Calculated properties

- SrNp(PO₄)₂ (Cmce): r²SCAN+U Bader volume averaged over Sr sites 16.2 Å³, Bader volume averaged over Np sites 15.7 Å³, Bader volume averaged over P sites 2.8 Å³, Bader volume averaged over O sites 14.9 Å³
- Mo₂Ga₄Al₃ (C2/m): r2SCAN elastic constant C11 254 GPa, elastic constant C12 79.4 GPa, elastic constant C13 87.3 GPa, elastic constant C22 218 GPa, elastic constant C23 132 GPa, elastic constant C33 212 GPa